Task: estimate the DFT-HSE06 result for GeS2 (germanium disulfide) in I-42d, tetragonal.
Answer: calculated E_g (direct) 3.85 eV

Task: estimate the DFT-HSE06 result for Na2Ni3O5 in P-1.
Answer: calculated E_g (direct) 1.88 eV, ρ_calc 5.26 g/cm³ and ΔE vs. competing phases 52 meV atom⁻¹

Q: What does DFT-HSE06 give for Sc3GaO6 in R-3?
A: The calculated E_g (direct) is 6.37 eV.

Q: What does DFT-r2SCAN give for MoLi3O4 in I-42m, tetragonal?
A: The calculated E_g (direct) is 0.97 eV.

Task: estimate the HSEsol result for In3AgSb2Te2 in P-4m2, tetragonal.
Answer: calculated E_g (direct) 0.44 eV, ρ_calc 5.91 g/cm³ and ΔE vs. competing phases 7 meV atom⁻¹

Task: estimate the DFT-HSE06 result for HgAg2GeSeS3 in Pmn21, orthorhombic.
Answer: calculated E_g (direct) 1.07 eV

Task: estimate the HSE06+D3 result for SbAsSe3 in Pnma, orthorhombic.
Answer: calculated E_g (direct) 1.51 eV, ρ_calc 5.82 g/cm³ and ΔE vs. competing phases 21 meV atom⁻¹

Task: estimate the DFT-HSE06 result for SrAl12O19 (strontium hexaaluminate) in P63/mmc, hexagonal.
Answer: calculated E_g (direct) 6.57 eV
When it is measured, the band gap is 7.6 eV (magnetoplumbite, approximate).